{"compound": "Cd3Zn2Se4Te", "space_group": "Cm", "system": "(010) surface, 8.6 Å film", "method": "PBE+D3", "remark": "doubtful: it includes the strain energy of another functional's geometry", "surface energy σ [J/m^2]": 0.5}
{"compound": "TaSi3C2Ge2", "space_group": "P3m1", "system": "(11-20) facet, 8.4 Å thin film", "method": "PBEsol", "surface energy σ [J/m^2]": 0.8}
{"compound": "CdGeO3", "space_group": "R-3c", "system": "(11-20) facet, 7.9 Å thin film", "method": "r2SCAN", "surface energy σ [J/m^2]": 1.0}
{"compound": "monoclinic CuF2", "space_group": "P21/c", "system": "(001) surface, 4.7 Å film", "method": "PET-MAD-S 1.6 (machine-learned potential)", "surface energy σ [J/m^2]": 0.9}
{"compound": "ordered AlP0.8As0.2", "space_group": "R3m", "system": "(11-20) facet, 3.9 Å thin film", "method": "LDA", "surface energy σ [J/m^2]": 0.9}
{"compound": "orthorhombic PdSi", "system": "(010) facet, 3.4 Å thin film", "method": "PBEsol", "surface energy σ [J/m^2]": 1.6}
{"compound": "CaN2", "space_group": "I4/mmm", "system": "(100) surface, 8.9 Å film", "method": "PET-OMat-S (machine-learned potential)", "surface energy σ [J/m^2]": 0.5}
{"compound": "Rb3PtO2", "space_group": "P4_2/mnm", "system": "(100) facet, 6.5 Å thin film", "method": "PBE", "surface energy σ [J/m^2]": 0.4}